DFT results

IGZO (P2/m, No. 10), Zn-Li pair (Zn_Ga–Li_Zn), Ga and Zn ordered in rows, charge +1, spin 3/2, about C1 symmetry, nucleus: Zn with 5 O at 1.94 to 2.20 Å, part of the defect, 5.18 Å from the atom with the most spin | HSE06 (remark: the isotropic part lacks core polarization) | a_iso(⁶⁷Zn) -8.66 MHz | axial hyperfine parameter b(⁶⁷Zn) (where A∥ = a + 2b) 0.25 MHz
wurtzite aluminum nitride (P63mc, No. 186), Sc-Li pair (Sc_Al–Li_Al), defect charge of -2 | r2SCAN (remark: such values missed their lab check, which had only other elements) | initial-state Al 2p core-level binding-energy shift relative to the perfect crystal, averaged over 3 atoms 2.7 Å from the defect center -1.20 eV | Al 2p binding energy shift relative to defect-free bulk in the initial-state approximation (single atom 3.7 Å from the defect centre) -0.87 eV | initial-state Al 2p core-level binding-energy shift relative to the perfect crystal, averaged over 2 atoms 4.0 Å from the defect center -1.17 eV | initial-state Al 2p core-level binding-energy shift relative to the perfect crystal, averaged over 2 atoms 4.3 Å from the defect center -1.11 eV
Ir(CH2CHCHCH2)Cp adsorbed on Ir(111) precovered with 1.9 (Cp) per nm², 1.61 nm² of surface per periodic cell | rev-vdW-DF2 (remark: this method missed its lab check on clean surfaces; the layer has a lower arrangement that the search missed) | formation energy (against Ir(CH2CHCHCH2)Cp(g)) -0.90 eV
dissociation of Co(CO)3(NO)* into Co(CO)3* and NO* on the Co/Si-terminated CoSi(100) surface precovered with 13.7 Si atoms per nm², 1.17 nm² of surface per periodic cell | harmonic transition-state theory on RPBE//rev-vdW-DF2 (remark: an adsorbed state may be short-lived; the surface itself rearranges; may be too fast, as any rise to the separated fragments isn't counted) | log₁₀ of the forward rate constant k_f (s⁻¹) at 200 °C 11.8 | log₁₀ of the forward rate constant k_f (s⁻¹) at 300 °C 12.0 | log₁₀ of the forward rate constant k_f (s⁻¹) at 400 °C 12.1
4H-SiC (P63mc), B on Si's site next to vanadium (V, which isn't a vacancy) on Si's site, 4H polytype, charge -1, spin 1/2, on the hexagonal site of Si and the quasi-cubic site of Si, about C1 symmetry, nucleus: Si with 4 C at 1.85 to 1.89 Å, 3.11 Å from the atom with the most spin | PBEsol on HSE06 geometries (remark: the isotropic part lacks core polarization) | isotropic HFCC of ²⁹Si -48.0 MHz | axial spin-dipolar term b of the ²⁹Si A-tensor (A∥ = a_iso + 2b) -2.12 MHz
amorphous In-Ga-Zn-O (In:Ga:Zn = 5:1:6), In atom (neighbours O at 2.03, 2.16, 2.17, 2.18, 2.25 and 2.36 Å; nearest metal In at 3.15 Å; 5.31 Å from the defect) at an O vacancy with one H 4.0 Å away (charge 0; as H on metal; the missing O was bonded to 4 Zn; the metals nearest to the vacant site are Zn at 1.7 Å, Zn at 1.9 Å, Zn at 2.0 Å, In at 2.5 Å and Zn at 3.2 Å) | LAK on r2SCAN geometries (remark: not checked against measurements; a learned potential made the glass; it may ionize in a larger cell; the isotropic part lacks core polarization; this form is never the stable one in HSE06) | ¹¹⁵In isotropic hyperfine coupling constant 82.0 MHz | ¹¹⁵In HFCC (smallest-magnitude principal component) 79.0 MHz | intermediate-magnitude principal value of the ¹¹⁵In hyperfine tensor 80.0 MHz | principal ¹¹⁵In hyperfine coupling constant of greatest magnitude 87.0 MHz
titanium (P63/mmc, No. 194), freestanding (10-11) thin film (t = 2.9 nm), 26 atomic layers, Ti termination top and bottom, bulk-truncated d_12 = 0.37 Å | RPBE on rescaled r2SCAN geometries (remark: functionals differ widely on its moments) | electronic density of states at the Fermi energy, N(E_F) 0.974 states/(eV atom)
polar orthorhombic (Pca21) ZrO2 with S on 1.56% of the anion sites, Zr32O63S cell at its equilibrium lattice parameters | HSE06 | direction-averaged clamped-strain static permittivity 25.3 | static k value along the long a-axis at fixed strain 21.7 | constant-strain static dielectric constant, b-axis component 27.4 | ε_c at fixed strain (static, polar axis) 26.9
elementary step Rh(acac)(CO)2* → Rh(CH3C(O)CHC(CH2)O)(CO)2* + H* on O-precovered Rh(211) (7.9 O/nm²), 1.78 nm² cell, acac: acetylacetonate | optB88-vdW//rev-vdW-DF2 (remark: the same calculation in rev-vdW-DF2 missed its lab check on clean surfaces' barriers; the surface itself rearranges; the layer rearranges into a higher form than its reference, and a lower one may exist) | activation energy (E_a) relative to the adsorbed reactant state 1.23 eV
H-passivated Si(001)-2×1, band of the Si-B stretch of BH2 bonded to two Si (the lower in wavenumber of 2 such; one mode per cell) at the reacting site after the step BH3(g) + H* → BH2* + H2(g) (at a surface Si atom), cell covering 2.4 square nanometres | r2SCAN+rVV10 (remark: other bonds also changed, which the equation doesn't show; the product may have lower forms) | average length of the stretching bonds 2.088 angstrom | Cartesian force constant of the bonded pair projected onto the bond axis 5.1 eV/Å²
(-111)-oriented monoclinic HfO2 with a hydroxylated surface holding 2.3 terminal OH, 2.3 bridged OH and 2.3 H2O per square nanometre, Si atom (bonded to 3 C and Cl) of intact adsorbed SiMe3Cl, surface concentration Γ = 0.76 nm⁻² | PBEsol ΔSCF on r2SCAN+rVV10 geometries (remark: its lab check passed, but had no case like this) | Si 2p3/2 binding energy (referenced to the vacuum level of the adsorbate-free surface, calibrated to one measured line) 106.46 eV
an O vacancy with added 2 H near the interface of amorphous ZrO2 on amorphous Al2O3, 0.1 Å into the amorphous Al2O3 from interface 1 | HSE06 (remark: one site in one model; this method missed its lab check) | (+2/0) charge transition level above the VBM of amorphous ZrO2 3.66 eV
magnesium oxide (Fm-3m, No. 225), Sn on the Mg site (Sn_Mg), net spin moment: 0 μB for charge +2, 1 μB for charge +1 | HSE06 (remark: one charge is never the lowest (negative U); from an extrapolated curve; such barriers missed their lab check, and real ones can be far lower) | classical barrier for electron capture at charge state +2 (configuration-coordinate diagram) 0.03 eV | ΔE_b for e⁻ capture (Marcus), initial charge state +2 0.02 eV | E_b (Marcus), hole capture, q = +1 1.48 eV
amorphous In-Ga-Zn-O (In:Ga:Zn = 3:1:1), In atom (neighbours O at 2.05, 2.21 and 2.24 Å; H at 1.85 Å; nearest metal Ga at 3.03 Å; 1.69 Å from the defect) at an O vacancy with one H 2.2 Å away (charge 0; as H on metal; the missing O was bonded to 2 In and 1 Ga; the metals nearest to the vacant site are In at 1.7 Å, Ga at 1.9 Å, In at 2.9 Å, Zn at 3.2 Å and In at 3.4 Å) | HSE06 on r2SCAN geometries (remark: not checked against measurements; a learned potential made the glass; it may ionize in a larger cell; this method's Ga and In couplings were 30 to 70% too small in two measured radicals; the isotropic part lacks core polarization; this form is never the stable one in HSE06) | ¹¹⁵In isotropic hyperfine coupling constant 1295 MHz | ¹¹⁵In HFCC (smallest-magnitude principal component) 1235 MHz | intermediate-magnitude principal value of the ¹¹⁵In hyperfine tensor 1246 MHz | principal ¹¹⁵In hyperfine coupling constant of greatest magnitude 1405 MHz
amorphous gallium-zinc oxide (1:2 Ga:Zn), O atom (neighbours Zn at 1.92 Å (which has 4 O), Zn at 1.93 Å (4 O), Zn at 1.95 Å (5 O), Zn at 2.07 Å (5 O)), quenched, defect-free, sample ID 6, 1 eV broadening applied, energy calibrant: measured ZnO peak | LAK with a full core hole on r2SCAN geometries (remark: such values missed their lab check; a learned potential made the glass) | rising-edge energy at 0.25 Mb in the O K-edge absorption spectrum 532.03 eV | centre of gravity of the oxygen K-edge X-ray absorption spectrum over 528–548 eV 538.75 eV | oxygen K-edge absorption peak energy (1st of 3 peaks) 534.2 eV | energy of the 2nd of 3 peaks in the O K-edge XANES 537.5 eV | photon energy at the 3rd of 3 O K-edge absorption maxima 543.3 eV
niobium nitride (P-6m2, No. 187), Os interstitial migration | r2SCAN | Q_B(Os, TS) from Bader charge analysis -0.54 e | local magnetic moment on Os in the transition state 0 μB | transition-state relaxation volume 25.1 Å^3 | shortest Os–N separation in the transition-state geometry 2.02 angstrom | shortest Os–Nb separation in the transition-state geometry 2.34 angstrom
A-type lanthanum oxide, Sc on the La site (Sc_La), charge -1, spin 1/2, about Cs symmetry, nucleus: La with 7 O at 2.34 to 2.84 Å, with the most spin | HSE06 (remark: hardly checked against measurements for such a metal; the cell is far too small for this state; the orbital term is left out, and may be large; the isotropic part lacks core polarization) | smallest-magnitude principal value of the HFC tensor A(¹³⁹La) 3.65 MHz | principal ¹³⁹La hyperfine coupling of second-largest magnitude 6.82 MHz | largest-magnitude principal value of the ¹³⁹La hyperfine tensor 19.4 MHz
hafnium silicate (I41/amd, No. 141), Ti-Si pair (Ti_Hf–Si_Hf), charge +1, spin 1/2, about C1 symmetry, nucleus: Ti with 7 O at 1.88 to 2.17 Å, part of the defect, 5.41 Å from the atom with the most spin | DD-PBE0 on HSE06 geometries (remark: not checked against measurements) | ⁴⁷Ti QCC 21.4 MHz
Mg in place of Ti at the 180° domain wall on (100) in tetragonal BaTiO3, with a and b clamped to SrTiO3, charge -2, defect at (0.5, 0.5, 0.5) of the non-polar parent's cell, one defect per 65 Å² of wall | LDA on r2SCAN+rVV10 geometries (remark: not checked against measurements; the defect partly reverses its neighbours; uncorrected for its images' field, which can attract the wall) | binding energy between defect and domain wall, E_b > 0 for attraction 0.036 eV | abs(ΔE) between the two domains 0.000 eV
α-cristobalite SiO2(101) slab terminated by 4.9 single Si–OH groups per nm² of surface, etch step (*NH)SiF3 + HF(g) + H2O(g) → *NH2 + H2O(g) + SiF4(g) (HF breaking the last Si-N back bond, with H2O as the proton's relay), computational cell spanning 1.63 nm² in the surface plane | RPBE//r2SCAN+rVV10 (remark: not checked against measurements; the reference surface relaxed to a lower form) | co-adsorption energy of the two reactant molecules (negative if bound) -0.68 eV | ΔE (separated reactants → separated products) -0.77 eV | energy change on forming the adsorbed products from the separated reactants -0.69 eV
the reaction Hf(CH3O)(MeCp)2N* → Hf(MeCp)2N* + CH3O* on Hf/N-terminated HfN(100) | r2SCAN+rVV10//rev-vdW-DF2 (remark: the same calculation in rev-vdW-DF2 missed its lab check) | activation energy (E_a) relative to the adsorbed reactant state 1.34 eV
initially bare diamond(100), with symmetric dimers (2×1), then modified (added F: 4.0 per nm²), recoil ejection of F from the surface, kick along the outward normal to the F atom, which has 1 F-C bond to the surface and is outermost, 1.01 nm² cell at 0 K | r2SCAN | F–C bond length to the surface before the recoil 1.38 angstrom | net Bader charge of the kicked fluorine atom prior to recoil -0.66 e
GaSb (F-43m) with Mg on 3.12% of the Ga sites (5.5×10²⁰ cm⁻³), periodic array of neutral dopants, at the undoped r2SCAN+rVV10 lattice, no spin-orbit coupling | LAK on r2SCAN geometries (remark: the same calculation in HSE06 missed its lab check) | theoretical doped-minus-undoped band gap difference using the host-like band edges 0.011 eV
one Zn atom on free-standing monolayer 1H-MoTe2 with O in place of one Te of the upper face | HSE06+rVV10 on r2SCAN+rVV10 geometries (remark: not checked against measurements; assumes that the spin changes freely) | crossing barrier from the upper face to the lower face, with the landed adatom as initial state 2.13 eV | out-of-plane diffusion barrier across the sheet from the bottom side, from the landing site 1.80 eV